Computed values

Within PET-OMAD-S (machine-learned potential), LaIrGe (P63/mmc) is found to have a ΔH_f of -0.82 eV per atom.
tetragonal Ge2LaNi4 (I4/mcm, #140) was studied in MACE-MPA-0 (machine-learned potential), where its frequency of the lowest Γ-point optical mode (negative values denote imaginary frequencies) equals 51.10 1/cm.